First-principles data

1. amorphous SiO2 with 4.1 OH/nm², reaction O-H* + MoO2Cl2 → O-MoO2Cl* + HCl at a full inhibitor layer of pyridine (bound by pyridine → pyridine*; 2.1 per nm²), slab cell with a surface area of 1.45 nm²: HSE06-D3(BJ)//r²SCAN+rVV10 (remark: not checked against measurements; one patch of a glass that a learned potential made; the slab has a lower form) saddle-point energy relative to the isolated reactants -0.23 eV, surface reaction barrier starting from the adsorbed state 0.95 eV, ΔE_rxn (separated reactants → adsorbed products) -0.27 eV, overall reaction energy, separated reactants to separated products -0.16 eV